Relaxed structures from a DFT study of interstitial O near the interface of amorphous HfO2 on amorphous In2O3

They can include metastable forms and reference structures, such as a clean host or a free molecule. Learned potentials proposed many of the starting structures, and made any amorphous part.

A periodic cell (Hf40In52O159, charge -2), relaxed in HSE06:
251
Lattice="11 0 0 0 11 0 0 0 26.2338" pbc="T T T"
O 10.885 9.518 0.005
Hf 5.343 5.643 0.124
O 5.868 9.474 0.123
O 9.512 7.2 0.231
Hf 7.682 8.173 0.189
O 10.958 4.579 0.358
O 1.087 0.873 0.534
In 9.895 0.282 0.602
O 7.795 0.701 0.624
O 3.716 6.623 0.581
In 1.693 5.758 0.72
O 2.637 3.751 0.847
O 2.823 9.786 1.088
In 5.749 0.317 1.302
In 0.774 2.926 1.322
O 3.837 1.409 1.628
O 6.314 7.271 1.591
In 4.312 8.401 1.575
O 8.557 9.204 1.748
O 5.615 4.574 1.758
O 9.908 2.016 1.858
In 7.98 2.962 1.98
In 10.586 8.398 1.953
O 1.375 7.398 2.076
In 2.135 0.224 2.447
O 6.27 1.893 2.547
O 8.465 4.931 2.486
In 4.489 3.11 2.771
O 1.013 4.891 2.85
O 5.423 9.97 2.944
O 0.156 10.271 3.018
O 1.33 2.029 3.227
In 6.665 5.815 3.165
In 7.255 9.067 3.328
O 4.016 7.586 3.501
In 10.116 5.366 3.605
In 2.164 6.615 3.801
In 10.298 1.632 3.93
O 10.073 7.484 3.854
O 8.324 2.266 4.072
O 3.508 4.463 4.097
O 6.322 4.183 4.35
O 7.136 7.386 4.42
In 6.495 1.068 4.534
O 2.567 10.678 4.52
In 1.651 3.662 4.577
O 4.575 1.983 4.722
O 7.782 10.422 4.787
O 10.566 3.573 4.854
In 4.027 9.072 4.959
In 0.599 9.717 5.014
O 2.032 8.203 5.349
O 1.319 5.66 5.526
O 9.072 5.478 5.564
O 10.608 0.608 5.685
In 7.985 3.655 5.679
In 8.857 7.54 5.695
In 4.781 3.886 5.768
In 3.243 0.935 6.136
O 4.965 10.58 6.172
O 7.37 1.681 6.418
O 1.872 2.596 6.391
O 10.124 9.085 6.441
In 8.769 10.862 6.613
O 4.489 7.888 6.726
In 10.73 4.927 6.798
O 6.453 4.334 6.956
In 2.524 6.828 6.971
O 3.954 5.278 7.167
O 7.427 7.782 7.192
O 4.261 2.384 7.439
In 0.32 1.688 7.526
In 5.872 6.275 7.499
O 1.82 0.005 7.64
O 9.764 3.23 7.626
In 5.599 9.362 7.887
In 6.037 1.467 7.972
O 1.43 5.045 8.125
O 9.937 6.401 8.14
O 7.324 10.657 8.209
O 10.031 0.228 8.374
In 2.964 3.722 8.462
O 1.535 7.822 8.479
In 0.329 9.487 8.491
O 4.66 0.013 9.049
O 7.437 5.318 9.081
In 8.245 7.3 9.088
O 5.852 7.71 9.16
O 1.51 2.265 9.362
In 8.882 3.8 9.483
In 0.518 6.264 9.509
In 2.649 0.447 9.629
O 9.616 8.882 9.675
O 6.537 2.332 9.777
In 8.602 10.859 9.986
O 4.073 4.384 10.06
In 6.071 4.367 10.341
O 10.523 4.646 10.411
O 1.372 10.024 10.416
O 9.381 1.943 10.63
O 6.627 10.01 10.94
In 5.524 0.805 10.963
In 0.409 2.878 11.131
O 7.94 7.428 11.217
In 5.672 8.018 11.211
O 3.58 7.438 11.263
O 3.562 1.216 11.39
O 0.552 7.127 11.392
O 7.856 4.249 11.486
O 1.86 4.422 11.848
O 5.762 5.926 11.766
In 9.761 8.294 11.777
In 2.021 8.633 11.815
In 3.695 5.433 11.941
O 9.077 10.318 12.01
O 6.781 1.163 12.533
In 8.326 2.549 12.486
In 7.7 5.948 12.722
O 0.943 1.54 12.764
In 0.23 5.469 12.806
O 10.285 3.638 12.978
In 2.991 2.376 13.083
O 4.556 3.698 13.087
O 5.84 8.659 13.234
O 0.224 9.041 13.249
In 7.225 10.225 13.192
O 9.565 6.794 13.346
In 10.516 10.981 13.322
O 3.124 9.089 13.52
O 9.278 1.504 14.052
O 7.223 3.409 14.245
O 4.001 6.077 14.158
O 1.68 3.784 14.375
O 3.654 1.037 14.598
Hf 0.133 2.609 14.64
O 6.791 5.967 14.57
O 0.817 6.367 14.644
O 8.761 9.244 14.644
Hf 4.51 8.086 14.715
Hf 5.454 4.298 14.788
In 2.271 10.436 14.805
Hf 10.477 7.968 15.076
O 6.913 0.299 15.151
O 0.52 0.498 15.159
Hf 2.454 5.467 15.492
Hf 7.953 2.151 15.653
O 9.689 3.569 15.7
O 1.224 8.789 15.683
O 3.672 3.859 15.945
O 6.159 8.354 15.851
O 3.865 9.734 16.056
Hf 4.941 0.607 16.17
O 9.265 6.489 16.245
O 5.926 2.542 16.302
O 3.347 7.158 16.324
Hf 7.176 6.794 16.429
Hf 8.102 10.016 16.457
O 9.16 0.76 16.602
O 0.898 2.398 16.649
O 5.745 5.326 16.692
O 10.057 9.29 16.87
Hf 9.404 4.706 17.295
O 1.762 5.025 17.34
Hf 0.11 0.713 17.399
Hf 2.282 8.494 17.368
O 8.054 3.193 17.509
O 6.262 10.668 17.456
O 3.669 1.126 17.609
Hf 2.6 3.091 17.615
O 7.84 8.328 17.747
O 1.537 10.368 17.874
Hf 6.257 3.953 17.991
O 0.683 7.45 18.119
O 7.668 5.587 18.237
O 4.427 3.385 18.542
O 10.636 4.425 18.771
Hf 9.932 8.575 18.791
O 8.505 10.323 18.797
O 10.108 1.515 19.019
O 1.528 1.621 18.963
Hf 6.588 9.63 19.093
O 3.195 8.997 19.19
Hf 1.236 5.793 19.346
Hf 2.943 0.108 19.366
O 5.851 7.799 19.4
O 2.155 3.856 19.587
O 3.165 6.255 19.555
O 9.073 7.146 19.876
O 4.989 10.674 19.896
Hf 0.27 2.887 20.099
O 6.144 4.441 20.064
Hf 7.157 6.364 20.217
O 10.525 9.852 20.22
Hf 8.964 0.554 20.398
Hf 4.114 3.603 20.496
Hf 4.04 7.63 20.529
O 7.226 1.751 20.558
O 0.523 7.382 20.638
O 3.684 1.647 20.77
O 7.215 10.201 21.018
O 0.323 4.876 21.144
O 1.953 10.692 21.203
O 9.611 2.44 21.291
O 8.454 5.09 21.265
Hf 5.657 0.721 21.517
O 5.488 6.617 21.553
Hf 0.862 9.052 21.731
Hf 7.471 3.439 21.795
Hf 9.918 6.497 21.822
O 3.22 4.686 21.902
O 1.108 2.427 21.959
O 7.827 7.551 21.955
O 5.4 2.807 22.102
O 2.79 7.996 22.066
O 9.354 0.077 22.334
O 10.02 8.485 22.619
O 4.274 10.897 22.701
Hf 2.518 1.046 22.799
Hf 8.057 9.521 22.847
Hf 1.337 4.42 22.976
Hf 10.268 1.751 23.236
O 6.497 4.74 23.152
O 0.606 6.411 23.196
O 8.232 2.67 23.434
Hf 6.59 6.747 23.398
O 6.796 0.255 23.456
Hf 4.455 4.379 23.545
O 6.172 8.776 23.579
O 0.863 0.556 23.792
O 3.013 2.811 23.755
O 1.149 8.99 23.829
O 10.759 3.63 23.945
O 9.147 6.25 23.869
O 4.675 6.38 24.149
Hf 2.622 7.291 24.053
O 2.564 5.228 24.36
Hf 5.051 10.265 24.515
Hf 10.459 7.85 24.692
O 8.571 8.992 24.762
O 3.18 0.461 24.858
O 3.505 8.938 24.875
O 9.446 1.081 24.961
Hf 7.497 1.683 25.067
In 9.399 4.714 25.287
O 4.957 3.891 25.421
O 6.939 6.521 25.442
O 5.521 1.121 25.541
Hf 1.794 10.135 25.533
O 1.243 7.285 25.577
In 3.576 2.288 25.88
O 7.948 3.437 26.082

A periodic cell (Hf40In52O159, charge +2, net moment 2 μB), relaxed in HSE06:
251
Lattice="11 0 0 0 11 0 0 0 26.2338" pbc="T T T"
O 10.906 9.396 0.049
O 10.885 4.31 0.065
Hf 7.73 8.09 0.26
O 5.774 9.487 0.252
Hf 5.554 5.477 0.438
O 9.515 7.162 0.378
In 9.779 0.092 0.575
O 1.013 0.758 0.56
O 3.83 6.417 0.616
O 7.668 0.756 0.671
In 1.761 5.619 0.78
O 2.625 3.617 0.998
O 2.738 9.632 1.164
In 5.628 0.325 1.356
In 0.676 2.729 1.369
In 4.289 8.296 1.358
O 3.699 1.264 1.594
O 6.344 7.297 1.657
O 8.685 9.378 1.665
In 7.891 2.671 1.821
O 8.12 4.95 1.819
O 9.825 1.779 1.894
In 10.745 8.329 1.972
O 5.471 4.761 2.291
O 1.437 7.121 2.308
In 2.087 0.118 2.494
O 6.016 2.07 2.457
O 0.593 4.582 2.455
In 4.125 3.152 2.627
O 8.171 5.432 3.024
O 0.309 10.06 3.163
O 1.255 1.907 3.3
O 5.724 10.33 3.284
In 7.626 9.438 3.385
O 4.279 7.683 3.522
In 6.075 6.381 3.581
In 10.305 5.504 3.783
O 9.87 7.546 3.767
O 8.097 2.447 3.931
In 10.07 1.477 3.964
In 2.429 6.637 4.031
O 3.298 4.665 4.129
In 6.307 1.22 4.471
In 1.469 3.603 4.534
O 4.303 2.264 4.561
O 7.071 7.937 4.607
O 2.76 10.608 4.55
O 10.333 3.472 4.7
O 8.2 10.904 4.73
In 4.455 9.296 4.961
O 0.927 5.596 5.226
In 0.884 9.711 5.176
O 6.3 5.287 5.381
O 2.281 8.101 5.537
In 8.313 3.692 5.629
O 10.749 0.585 5.693
O 9.155 5.579 5.744
In 8.899 7.613 5.684
In 4.731 3.945 5.761
O 5.19 0.069 6.027
In 3.218 1.06 6.082
O 6.656 2.606 6.169
O 1.794 2.696 6.383
O 10.347 8.979 6.47
In 9.038 10.659 6.635
O 4.752 8.252 6.81
In 10.787 5.05 7.03
O 4.198 5.446 7.201
In 6.066 6.468 7.212
In 2.88 7.101 7.304
O 7.643 7.948 7.319
O 4.21 2.558 7.378
O 9.667 3.178 7.398
O 1.918 0.012 7.528
In 0.364 1.654 7.524
In 5.965 1.446 7.737
O 1.644 5.234 8.019
O 7.454 10.905 7.958
O 10.176 6.557 8.336
In 5.93 9.388 8.28
O 10.168 0.146 8.4
In 2.932 3.721 8.51
O 7.353 5.146 8.588
In 0.321 9.313 8.658
O 1.738 7.842 8.79
O 4.676 0.072 8.879
In 8.349 7.113 9.147
O 5.907 7.484 9.175
O 1.542 2.24 9.331
In 8.712 3.471 9.329
In 2.655 0.393 9.548
O 6.617 2.391 9.522
O 9.557 8.888 9.74
In 0.749 6.071 9.751
O 10.507 4.339 9.857
In 8.648 10.828 9.987
O 4.055 4.274 10.115
In 6.056 4.491 10.139
O 6.638 9.928 10.377
O 1.363 10.064 10.46
O 9.336 1.801 10.619
In 5.626 0.782 10.741
In 0.366 2.935 11.09
O 7.939 7.269 11.206
In 5.697 7.897 11.217
O 3.667 1.081 11.271
O 7.849 4.217 11.271
O 3.586 7.401 11.293
O 1.652 4.781 11.492
O 0.459 7.182 11.464
O 5.76 5.818 11.771
In 2.011 8.616 11.82
In 9.683 8.271 11.858
In 3.659 5.383 11.962
O 8.97 10.267 12.074
O 6.785 1.039 12.374
In 8.259 2.538 12.41
O 1.002 1.639 12.711
In 7.722 5.788 12.742
O 10.229 3.7 12.833
In 3.115 2.104 12.979
In 0.248 5.526 12.988
O 4.378 3.676 13.112
O 5.814 8.751 13.129
In 10.507 0.026 13.273
O 0.178 9.085 13.3
O 9.512 6.776 13.411
In 7.227 10.238 13.362
O 3.084 9.088 13.533
O 9.282 1.57 13.988
O 7.154 3.398 14.114
O 4 6.078 14.176
O 1.523 4.037 14.254
O 3.669 0.982 14.6
Hf 0.128 2.682 14.593
O 6.784 5.937 14.57
Hf 4.479 8.108 14.711
O 8.717 9.272 14.722
Hf 5.384 4.31 14.789
O 0.801 6.502 14.755
In 2.236 10.425 14.84
O 0.52 0.571 15.096
Hf 10.447 8.045 15.144
O 6.908 0.371 15.168
Hf 2.429 5.518 15.536
Hf 7.95 2.224 15.613
O 9.663 3.642 15.639
O 6.151 8.377 15.781
O 1.188 8.863 15.756
O 3.584 3.859 15.928
O 3.862 9.759 16.076
Hf 4.925 0.617 16.214
O 5.907 2.612 16.26
O 9.244 6.534 16.291
O 3.328 7.218 16.314
Hf 7.152 6.822 16.419
Hf 8.1 10.087 16.523
O 9.156 0.841 16.585
O 0.892 2.459 16.598
O 5.701 5.35 16.68
O 10.046 9.367 16.93
Hf 9.396 4.737 17.297
Hf 0.104 0.769 17.391
O 1.761 5.07 17.394
Hf 2.263 8.524 17.413
O 8.036 3.237 17.469
O 6.249 10.688 17.472
O 3.663 1.167 17.634
Hf 2.575 3.126 17.649
O 7.802 8.358 17.756
O 1.53 10.413 17.897
Hf 6.231 3.985 17.984
O 7.633 5.607 18.242
O 0.664 7.487 18.18
O 4.4 3.441 18.571
O 10.615 4.428 18.795
Hf 9.906 8.59 18.825
O 8.475 10.35 18.819
O 1.507 1.667 18.945
O 10.099 1.506 19.048
Hf 6.562 9.636 19.122
O 3.185 9.016 19.224
Hf 2.923 0.13 19.381
Hf 1.216 5.803 19.389
O 5.833 7.81 19.434
O 3.145 6.254 19.627
O 2.134 3.872 19.654
O 9.059 7.146 19.916
O 4.974 10.711 19.897
Hf 0.246 2.894 20.131
O 6.157 4.413 20.1
Hf 7.141 6.361 20.229
O 10.481 9.833 20.288
Hf 8.961 0.532 20.434
Hf 4.1 3.628 20.543
O 7.228 1.738 20.627
Hf 4.021 7.645 20.569
O 0.514 7.371 20.712
O 3.662 1.66 20.815
O 7.193 10.174 21.061
O 0.286 4.858 21.204
O 1.935 10.68 21.217
O 8.426 5.082 21.313
O 9.616 2.397 21.358
Hf 5.639 0.718 21.529
O 5.482 6.59 21.546
Hf 7.43 3.443 21.822
Hf 9.902 6.486 21.843
Hf 0.848 9.039 21.795
O 1.103 2.405 22.005
O 3.213 4.651 22.011
O 7.8 7.529 22.017
O 2.771 8.002 22.119
O 5.393 2.796 22.159
O 9.322 0.041 22.388
O 10.015 8.443 22.698
O 4.27 10.856 22.722
Hf 2.51 1.005 22.796
Hf 8.059 9.462 22.884
Hf 1.338 4.384 23.018
Hf 10.286 1.661 23.257
O 6.474 4.716 23.263
O 0.617 6.361 23.266
Hf 6.477 6.744 23.415
O 6.789 0.251 23.486
O 8.269 2.779 23.537
Hf 4.434 4.355 23.675
O 6.164 8.776 23.655
O 0.843 0.452 23.767
O 3.02 2.749 23.833
O 9.159 6.198 23.911
O 1.136 8.886 23.924
O 10.813 3.523 24.046
O 4.563 6.394 24.015
Hf 2.598 7.21 24.087
O 2.524 5.144 24.486
Hf 4.995 10.223 24.537
Hf 10.467 7.729 24.766
O 8.567 8.926 24.834
O 3.131 0.37 24.863
O 9.377 1.014 24.992
Hf 7.419 1.583 25.01
In 9.12 4.454 24.973
O 3.496 8.843 24.987
O 5.448 1.086 25.533
O 6.878 6.505 25.487
O 4.915 3.897 25.615
Hf 1.773 10.054 25.564
O 1.237 7.153 25.711
In 3.533 2.2 25.868
O 7.723 3.403 26.068

A periodic cell (Hf80In104O317, charge +2, net moment 2 μB), relaxed in HSE06:
501
Lattice="11 11 0 -11 11 0 0 0 26.2338" pbc="T T T"
O -0.136 15.333 0.053
O -0.117 20.481 0.073
Hf -3.259 8.097 0.239
Hf -5.549 5.565 0.312
O -1.469 7.137 0.3
Hf 7.709 8.133 0.257
O -5.222 9.456 0.27
O 5.813 9.512 0.258
O 0.041 4.54 0.376
Hf -5.343 16.438 0.432
O -1.487 18.213 0.38
In 1.855 5.655 0.537
O 3.941 6.393 0.532
O 1.045 11.774 0.545
In -1.2 11.097 0.592
In 9.818 11.24 0.64
O -9.969 11.84 0.591
O 3.757 17.499 0.643
O -3.314 11.747 0.675
O 7.724 11.877 0.755
In 1.718 16.654 0.806
O 2.713 3.655 1.021
O 2.634 14.646 0.963
O 2.805 9.684 1.106
O -8.279 9.651 1.168
In 4.288 8.273 1.322
In 0.702 13.747 1.328
In 0.746 2.909 1.45
In -5.359 11.314 1.359
In 5.715 11.373 1.395
In -6.694 8.336 1.467
O -4.585 7.22 1.636
O 6.382 7.26 1.642
O -7.268 12.268 1.598
O 3.761 12.306 1.602
O -2.313 9.318 1.681
O 8.634 9.403 1.686
In -3.109 13.664 1.842
O -2.813 15.938 1.81
O -1.107 1.964 1.934
In -0.226 8.257 1.9
O -1.156 12.812 1.867
O 1.572 7.196 2.034
In 7.935 13.882 2.021
In -0.306 19.394 1.967
O 5.532 15.694 2.1
O -5.449 15.674 2.27
In 2.113 11.136 2.446
O 0.607 15.578 2.449
O 1.345 18.126 2.353
In -8.913 11.158 2.484
O -4.951 13.011 2.517
O 6.096 13.073 2.609
In 4.198 14.128 2.65
In -6.857 14.124 2.676
O 0.973 4.729 2.909
O -2.715 4.788 2.884
O 0.295 10.055 3.029
O -2.772 16.431 3.012
O -5.336 10.246 3.249
O 0.236 21.169 3.155
O 1.346 1.962 3.323
O 5.643 10.282 3.275
O 1.266 12.918 3.27
In -4.38 5.99 3.4
O 4.236 7.57 3.41
In -3.464 9.334 3.365
In 7.518 9.323 3.373
O -6.768 7.723 3.498
In -0.869 5.3 3.626
In 6.005 6.276 3.579
In 2.281 6.484 3.811
O -0.877 7.395 3.756
In -0.636 16.565 3.773
O -1.104 18.609 3.797
In -0.866 12.556 3.942
In -0.744 1.473 3.963
O -2.854 13.405 3.953
In 2.497 17.619 3.992
O 8.224 13.108 4.104
O 3.352 15.598 4.084
O 3.453 4.638 4.18
O -3.717 7.666 4.455
O 2.701 10.626 4.513
In -4.693 12.13 4.504
In 1.507 14.6 4.523
O 7.023 7.781 4.554
O -8.322 10.595 4.561
In 6.32 12.053 4.569
O -6.682 13.171 4.599
O 4.316 13.158 4.615
In 1.565 3.643 4.666
O -0.625 14.514 4.726
O -0.576 3.443 4.811
O -2.945 10.775 4.758
In 4.259 9.151 4.872
In -6.669 9.241 4.955
In 0.821 9.645 5.015
O 7.929 10.57 4.958
O 1.001 16.6 5.209
In 0.808 20.652 5.151
O -4.617 5.115 5.349
O 2.25 8.088 5.274
O -4.657 16.188 5.419
O 2.276 19.091 5.525
In -2.693 3.581 5.606
O 1.234 5.627 5.585
In -1.963 7.515 5.65
O -0.296 11.551 5.636
In -2.725 14.722 5.602
O -0.307 0.512 5.725
O -1.805 5.483 5.692
O -1.818 16.592 5.699
In -2.16 18.616 5.657
In -6.234 14.857 5.801
In 4.76 14.854 5.772
O -5.851 10.956 6.057
In -7.796 11.983 6.12
In 3.194 11.989 6.106
O 5.09 10.852 6.164
O -4.316 13.52 6.177
O 6.64 13.486 6.221
O 1.803 2.594 6.437
O -0.631 8.964 6.41
O 1.786 13.655 6.368
O -0.666 19.932 6.512
In -1.988 10.602 6.594
O 4.627 8.06 6.658
In 8.98 10.599 6.705
O -6.253 8.179 6.777
In -0.24 4.934 7.026
In 2.579 6.786 6.986
In -0.222 16.049 6.984
In -4.9 6.43 7.105
O 4.218 16.408 7.135
O 4.143 5.317 7.238
In 5.964 6.441 7.229
O -3.336 7.91 7.207
O 7.573 7.932 7.251
In 2.865 18.044 7.275
O -1.366 3.109 7.446
O -6.785 13.469 7.416
O 4.184 13.497 7.42
O -1.355 14.197 7.396
In 0.334 12.639 7.49
In 0.333 1.602 7.553
O -9.123 10.942 7.591
O 1.894 11.004 7.577
In -5.022 12.404 7.763
In 5.713 9.416 7.938
In 5.949 12.444 7.857
O -3.554 10.855 7.954
O 1.627 16.208 7.998
O 1.565 5.048 8.144
O 7.377 10.839 8.079
In -5.101 9.365 8.208
O -0.885 6.479 8.277
O -0.853 11.132 8.349
O -0.886 17.506 8.334
O 10.112 11.134 8.429
In 2.908 14.697 8.513
In 2.96 3.65 8.558
O -3.666 5.121 8.561
O 1.671 7.738 8.561
In 0.385 9.325 8.583
O -3.722 16.182 8.608
In 0.323 20.317 8.64
O 1.713 18.805 8.754
O -6.335 11.028 8.896
O 4.682 11.039 8.99
In -2.677 7.121 9.092
O -5.033 7.48 9.123
O 5.897 7.691 9.121
In -2.713 18.179 9.101
O 1.503 13.239 9.323
In -2.297 14.499 9.326
O 1.52 2.19 9.372
In -2.302 3.481 9.36
O -4.374 13.371 9.531
In -8.357 11.359 9.584
In 2.653 11.418 9.586
O 6.58 13.409 9.601
In 0.699 6.086 9.714
O -1.408 8.874 9.68
In 0.71 17.069 9.719
O -1.462 19.889 9.724
O -0.513 15.344 9.907
O -0.549 4.371 9.956
In -2.34 10.809 9.951
In 8.583 10.818 10.022
O 4.04 15.34 10.076
In 6.045 15.524 10.129
O 4.056 4.184 10.184
In -4.959 15.462 10.166
O -4.36 9.912 10.376
O 1.395 10.009 10.409
O -9.66 10.033 10.476
O -1.69 1.806 10.637
O -1.677 12.803 10.603
In -5.374 11.751 10.746
O 6.648 10.018 10.794
In 5.577 11.836 10.865
In 0.37 2.94 11.101
In 0.344 13.903 11.086
O -3.053 7.281 11.169
In -5.288 7.935 11.17
In 5.67 7.99 11.179
O -3.076 18.302 11.177
O -3.175 4.249 11.289
O -7.405 7.44 11.257
O 3.571 7.417 11.284
O -7.329 12.044 11.297
O 3.604 12.197 11.308
O -3.167 15.226 11.286
O 0.463 7.177 11.437
O 0.457 18.173 11.446
O 1.66 4.771 11.526
O 1.659 15.769 11.492
O -5.249 5.866 11.742
O 5.742 5.874 11.72
In -1.309 8.272 11.806
In 2 8.614 11.834
In -1.316 19.278 11.832
In 2.006 19.606 11.836
In 3.659 16.421 11.936
In 3.656 5.402 11.962
O -2.03 10.263 12.039
O 9.019 10.284 12.088
O -4.222 12.043 12.379
In -2.751 13.544 12.41
In 8.279 13.581 12.427
O 6.746 12.171 12.49
O 1.014 1.64 12.723
In -3.298 5.829 12.731
O 0.952 12.608 12.709
In -3.319 16.849 12.711
O -0.774 14.693 12.843
O -0.766 3.699 12.858
In 0.23 16.519 12.941
In 0.242 5.526 12.973
In -7.875 13.114 12.982
In 3.038 13.234 13.04
O -5.179 8.757 13.11
O -6.608 14.683 13.117
O 4.42 14.718 13.091
O 5.817 8.692 13.178
In 7.189 10.253 13.24
O 0.183 9.078 13.268
In -3.77 10.242 13.349
In -0.536 11 13.305
In 10.529 11.03 13.278
O 0.192 20.072 13.298
O -1.493 6.794 13.392
O -1.495 17.782 13.384
O -7.902 9.079 13.544
O 3.091 9.112 13.523
O -1.739 12.567 13.99
O 9.295 12.578 13.998
O -3.857 14.38 14.126
O 7.201 14.484 14.15
O 3.976 17.104 14.144
O 3.999 6.079 14.174
O 1.59 14.952 14.206
O 1.527 4.033 14.268
O -4.276 6.015 14.544
Hf 0.134 2.677 14.604
O -7.334 11.982 14.607
O 3.652 12.027 14.593
Hf 0.116 13.674 14.579
O -4.211 16.932 14.567
O 0.798 6.506 14.741
Hf -6.489 8.109 14.694
Hf 4.478 8.111 14.705
O 8.712 9.241 14.71
O -2.25 9.329 14.684
O 0.785 17.448 14.724
In 2.239 10.459 14.81
Hf -5.612 15.308 14.795
Hf 5.399 15.334 14.775
In -8.758 10.412 14.852
O 0.525 0.553 15.102
Hf -0.555 8.048 15.124
O 6.912 11.358 15.142
O 0.505 11.58 15.104
Hf -0.557 19.037 15.122
O -4.099 11.369 15.169
Hf 2.426 5.515 15.528
Hf 2.435 16.526 15.51
Hf -3.056 13.218 15.62
Hf 7.947 13.22 15.6
O -1.338 14.64 15.634
O -1.32 3.638 15.655
O 1.178 8.895 15.721
O 1.2 19.82 15.745
O -4.806 8.427 15.764
O 6.117 8.363 15.826
O 3.591 3.861 15.93
O 3.595 14.881 15.916
O -7.127 9.752 16.08
O 3.85 9.778 16.057
Hf -6.072 11.618 16.217
Hf 4.929 11.631 16.187
O 5.904 13.613 16.239
O -1.784 6.528 16.262
O 3.305 7.221 16.309
O -5.092 13.609 16.276
O -1.741 17.539 16.276
O 3.352 18.209 16.307
Hf -3.851 6.838 16.421
Hf -3.843 17.829 16.413
Hf -2.911 10.075 16.517
Hf 8.104 10.091 16.484
O 0.903 2.438 16.601
O -1.846 11.829 16.589
O 9.151 11.849 16.579
O 0.892 13.482 16.587
O -5.289 5.359 16.672
O -5.292 16.354 16.682
O -0.986 9.306 16.909
O -0.93 20.416 16.917
Hf -1.613 4.74 17.293
Hf -1.598 15.746 17.286
Hf 0.097 0.752 17.391
O 1.752 5.058 17.38
Hf 2.252 8.55 17.377
Hf 0.106 11.804 17.391
O 1.759 16.087 17.371
Hf 2.28 19.519 17.408
O -2.971 3.239 17.461
O -4.748 10.703 17.484
O 6.253 10.705 17.457
O -2.957 14.243 17.471
Hf 2.579 3.121 17.647
O -7.328 12.172 17.641
O 3.663 12.175 17.615
Hf 2.576 14.15 17.636
O 7.839 8.376 17.733
O -3.224 8.36 17.763
O -9.448 10.415 17.872
O 1.501 10.431 17.893
Hf -4.761 14.992 17.988
Hf 6.234 14.994 17.981
O 0.667 7.487 18.136
O -3.369 5.616 18.243
O -3.353 16.619 18.232
O 0.665 18.502 18.175
O 4.401 14.443 18.553
O -6.595 14.454 18.568
O -0.388 4.442 18.786
Hf -1.082 8.59 18.828
O -2.516 10.353 18.814
O 8.482 10.368 18.821
O -0.381 15.446 18.785
Hf -1.092 19.619 18.807
O 1.508 12.693 18.931
O -0.897 1.52 19.042
O 1.51 1.664 18.953
O -0.904 12.536 19.046
Hf -4.433 9.645 19.128
Hf 6.574 9.665 19.106
O -7.824 9.03 19.23
O 3.19 9.043 19.177
Hf 1.218 5.811 19.362
O -5.18 7.826 19.448
O 5.857 7.828 19.379
Hf -8.078 11.139 19.386
Hf 2.932 11.155 19.362
Hf 1.21 16.826 19.384
O 2.138 3.881 19.641
O 3.15 6.266 19.587
O 2.136 14.897 19.636
O 3.138 17.285 19.608
O -1.973 7.179 19.915
O -6.028 10.712 19.91
O 4.979 10.717 19.899
O -1.925 18.168 19.905
Hf 0.248 2.907 20.127
Hf 0.249 13.918 20.129
O -4.834 15.43 20.095
O 6.133 15.448 20.08
Hf -3.872 6.372 20.235
Hf -3.841 17.385 20.217
O -0.509 9.871 20.262
O -0.501 20.852 20.273
Hf -2.039 11.554 20.428
Hf 8.961 11.56 20.436
Hf 4.042 7.667 20.499
Hf -6.901 14.645 20.538
Hf 4.104 14.641 20.525
O 0.479 7.395 20.642
Hf -6.993 7.664 20.578
O -3.775 12.758 20.625
O 7.227 12.764 20.612
O 0.529 18.392 20.713
O -7.326 12.678 20.804
O 3.668 12.677 20.792
O -3.8 10.197 21.056
O 7.195 10.204 21.06
O 0.293 4.879 21.186
O -9.061 10.702 21.233
O 1.935 10.72 21.195
O 0.287 15.883 21.191
O -1.386 2.429 21.343
O -2.573 5.101 21.297
O -2.565 16.104 21.305
O -1.388 13.424 21.357
O 5.498 6.63 21.5
Hf -5.369 11.743 21.532
Hf 5.652 11.736 21.533
O -5.541 6.617 21.568
Hf 0.853 9.067 21.728
Hf -1.096 6.491 21.841
Hf -3.565 14.468 21.817
Hf 7.448 14.456 21.84
Hf -1.094 17.518 21.843
Hf 0.846 20.061 21.799
O 1.109 2.436 21.995
O 3.213 4.678 22.001
O -3.2 7.538 22.029
O 2.78 8.046 22.022
O 1.108 13.434 21.992
O 3.213 15.68 21.985
O -3.19 18.558 22.005
O 5.387 13.818 22.139
O 2.775 19.02 22.141
O -5.607 13.822 22.157
O -1.669 11.067 22.382
O 9.334 11.071 22.382
O -0.985 8.477 22.654
O -6.733 10.898 22.739
O 4.279 10.892 22.723
O -0.982 19.472 22.689
Hf -8.513 12.039 22.816
Hf 2.518 12.03 22.793
Hf -2.947 9.488 22.875
Hf 8.057 9.517 22.898
Hf 1.33 4.407 23.011
Hf 1.339 15.416 23.007
O -4.538 4.744 23.218
O 0.664 6.422 23.195
O -4.523 15.751 23.237
Hf -0.756 1.732 23.279
Hf -0.71 12.69 23.262
O 0.631 17.394 23.253
Hf -4.517 6.758 23.417
Hf 6.475 6.786 23.39
O -4.202 11.279 23.479
O 6.791 11.273 23.528
O 8.228 13.716 23.498
O -2.738 13.807 23.546
O -4.844 8.801 23.644
Hf 4.438 15.363 23.634
O 6.168 8.803 23.652
Hf -6.559 15.383 23.66
O 1.163 8.985 23.815
O -10.172 11.513 23.794
O 0.859 11.527 23.792
O -7.993 13.792 23.836
O 3.032 13.771 23.813
O -1.756 6.227 23.925
O 4.552 6.425 23.924
O -1.818 17.219 23.905
O 1.122 19.925 23.94
O -0.225 3.596 23.995
Hf 2.626 7.281 23.983
O -0.191 14.56 24.032
O 4.589 17.392 24.119
Hf 2.586 18.238 24.112
O 2.511 5.2 24.499
Hf -6.019 10.232 24.542
Hf 5.048 10.29 24.545
O 2.529 16.166 24.464
Hf -0.509 7.817 24.69
O 8.573 8.941 24.82
O -2.429 8.969 24.814
Hf -0.551 18.773 24.769
O 3.528 8.88 24.918
O -7.873 11.411 24.876
O 3.163 11.403 24.867
O -7.519 8.887 24.974
O -1.612 12.047 25.003
O 9.375 12.059 25.014
Hf -3.575 12.591 25.016
In -1.899 15.475 24.966
Hf 7.458 12.734 25.104
In -1.553 4.676 25.316
O -4.097 17.521 25.45
O -4.105 6.528 25.458
Hf 1.803 10.059 25.533
O -5.539 12.077 25.548
O 1.294 7.315 25.593
Hf -9.245 10.108 25.582
O 5.496 12.134 25.579
O -6.055 14.902 25.573
O 4.958 14.892 25.553
O 1.213 18.177 25.714
In -7.459 13.228 25.882
In 3.561 13.227 25.868
O -3.306 14.424 26.082
O -3.079 3.524 26.161
O -0.095 9.427 26.23
